Simulation summary

With PBEsol, we obtain for Cl₄CoLi₂ in #65 a lowest optical phonon frequency at Γ (imaginary shown as negative) of 88.32 cm^-1. Calculations on BiBr₆Cs₂Li in #225 (+0.5% [111] uniaxial strain) with PBEsol (remark: doubtful) yield an electron band mass of 0.48 m_0. With r2SCAN, we obtain for InAlP2 in P-4m2 (+1.6% biaxial strain in the (001) plane) a cell volume per atom of 23.3 Å³ per atom. Calculations on NbTi3O8 in P63mc with PBEsol yield a relative energy vs. the C2/m polymorph of 69.49 meV per atom. Calculations on a free-standing 2D crystal of Bi₂Se₃ with PBEsol yield an E_vac − E_CBM of 5.00 eV. With r2SCAN, we obtain for HfNbO₈Ti₂ in #35 (+2% [100] uniaxial strain) a magnetization M of 0.08 μB per atom. With PBE+D3(BJ), we obtain for WTe2 in Pmn21 (-2% uniaxial strain along [010]) a first-shell W bond distance (max.) of 2.806 Å and a mean transverse strain ε_trans of 0.753 %. With r2SCAN, we obtain for ordered MoS₁.₅Se₀.₅ in #187 (ordered, space group P-6m2, 20% unlike pairs) (remark: doubtful: it includes the strain energy of another functional's geometry) a ΔE relative to the P3m1 configuration of 0.757 meV per atom.